r2SCAN0 gives a Cl-for-F substitution in radium molybdenum fluoride RaMoF6 in R-3m (substituted fraction x = 1/18) (remark: doubtful: the cell isn't fully relaxed) a theoretical largest gap near EF of 3.310 eV, a theoretical E_LUMO − E_HOMO of 3.310 eV, a net spin magnetic moment per cell of 6 μB and a maximum atom-resolved spin moment of 1.266 μB.

LAK predicts that a neutral vacancy on the K sublattice (12-fold site) in K3BiAs6Se12 in P-3 (44 atoms per supercell) has a theoretical largest gap near EF of 1.924 eV and a theoretical E_LUMO − E_HOMO of 0.000 eV.

HSE06 hybrid DFT predicts that a Cr-for-vanadium substitution in calcium vanadium oxide CaV2O6 in C2/m (16.7% Cr doping) (remark: doubtful) has a theoretical largest gap near EF of 3.289 eV.

r2SCAN meta-GGA predicts that Au substituting for Zn in Cs3ZnH5 in I4/mcm (1 in 4) has a theoretical largest gap near EF of 2.820 eV and a theoretical E_LUMO − E_HOMO of 0.000 eV.

HSE06 hybrid DFT gives a Sc-for-Li substitution in ferroelectric LiTaO3 (substituted fraction x = 1/8) (remark: doubtful: the moment doesn't fit the electron count, so bands are partly filled on this k-mesh) a theoretical largest gap near EF of 4.831 eV, a theoretical E_LUMO − E_HOMO of 0.000 eV, a net spin magnetic moment per cell of 0.750 μB and a maximum atom-resolved spin moment of 0.174 μB. Experiment gives undoped LiTaO3 (R3c) a band gap of 4.7 eV.

HISS predicts that N substituting for O in Cs2IrOCl5 in Cmcm (1 in 4) (remark: doubtful) has a theoretical largest gap near EF of 2.838 eV.

DFT-LDA gives a Ge-for-Al substitution (site 2 of 2) in GaAl6BN8 in P-4m2 (substituted fraction x = 1/12) a theoretical largest gap near EF of 2.484 eV and a theoretical E_LUMO − E_HOMO of 0.000 eV.

HSE06 hybrid DFT predicts that an In-for-Ti substitution (site 2 of 2) in strontium titanium oxide Sr2Ti3O8 in C2/m (substituted fraction x = 1/6) has a theoretical largest gap near EF of 2.324 eV, a theoretical E_LUMO − E_HOMO of 2.071 eV, a net spin magnetic moment per cell of 1 μB and a maximum atom-resolved spin moment of 0.500 μB.